Simulation summary

Q: What does GGA-PBEsol give for AlLiIrZr (No. 216) (in the ZrIrCuAl lattice)?
A: The density of states N(E) averaged over approximately E_F ± 0.2 eV is 0.929 states/eV per atom and the average Fermi velocity is 2.524 10⁵ m/s.

Q: What does HSE give for TaLuS4 (No. 15) (+0.5% [001] uniaxial strain)?
A: The cell parameter a is 7.782 Å, the b is 13.37 Å, the unit-cell parameter c is 6.091 Å, the calculated density is 6.358 g cm⁻³, the mean nearest-neighbour (NN) spacing is 2.423 Å and the minimum first-shell distance around Lu is 2.682 Å.

Task: estimate the HISS result for NiTaSi (No. 216).
Answer: calculated electronic band gap 0.00 eV

Task: estimate the vdW-DF-C09 result for ordered Mo1.5W0.5IrCu (No. 21) (remark: doubtful: it includes the strain energy of another functional's geometry).
Answer: ΔH_mix relative to W2IrCu (I4/mmm) and Mo2IrCu (I4/mmm) -3.675 meV/atom

Task: estimate the r²SCAN result for ReRbCl6 (No. 148).
Answer: total magnetic moment per atom 0.25 μ_B/atom

Q: What does GGA-PBEsol give for ordered Mg0.5Zn0.5Y2O4 (No. 216)?
A: The direction-averaged hole mass m_h (harmonic mean) is 1.171 m0, the Hill-averaged shear modulus G_H is 63.11 GPa, the Hill Young's modulus E_H is 162.2 GPa, the max. Γ phonon freq. (computed cell) is 545.5 cm⁻¹, the ΔH_mix relative to ZnY2O4 (Fd-3m) and MgY2O4 (Fd-3m) is -1.009 meV/atom and the Poisson's ratio (Hill) is 0.285.

Task: estimate the DFT-LDA result for ordered Ga0.5Al0.5As (No. 10).
Answer: volume 22.8 Å³ per atom

Q: What does GGA-PBEsol give for GeSi2 (No. 74)?
A: The lowest Γ-point phonon frequency excluding acoustic modes (imaginary reported as negative) is 97.25 cm⁻¹, the κ_l,avg (300 K) is 46.55 W m-1 K-1 and the mean κ_lat of the monoisotopic crystal at T = 300 K is 51.55 W m-1 K-1.